Computed values

GGA-PBEsol run on tetragonal Cs2AsF5 [I4mm] (remark: without LO-TO splitting) finished: highest-frequency Γ mode without LO–TO splitting = 592 cm⁻¹
GGA-PBEsol run on tetragonal Ag3BiS4 [I-42m] (remark: without LO-TO splitting) finished: highest-frequency Γ mode without LO–TO splitting = 261 cm⁻¹
SevenNet-0 (machine-learned potential) run on trigonal CdHfN2 [P3m1] (remark: without LO-TO splitting) finished: highest-frequency Γ mode without LO–TO splitting = 578 cm⁻¹
PET-OMat-S (machine-learned potential) run on Sr2ZrMnO6 [Fm-3m] (remark: not the ground state; without LO-TO splitting) finished: highest-frequency Γ mode without LO–TO splitting = 780 cm⁻¹
GGA-PBEsol run on rhombohedral ordered CdS0.75Te0.25 [R3m] (remark: without LO-TO splitting) finished: highest-frequency Γ mode without LO–TO splitting = 289 cm⁻¹
rVV10 run on trigonal HfPtS4 [P-3m1], +2% (0001) biaxial strain (remark: without LO-TO splitting) finished: highest-frequency Γ mode without LO–TO splitting = 313 cm⁻¹
HSE run on monoclinic ZnInAl3 [Cm] (remark: without LO-TO splitting) finished: highest-frequency Γ mode without LO–TO splitting = 338 cm⁻¹
GGA-PBEsol run on Li3TaTe4 [P-43m] (remark: without LO-TO splitting) finished: highest-frequency Γ mode without LO–TO splitting = 365 cm⁻¹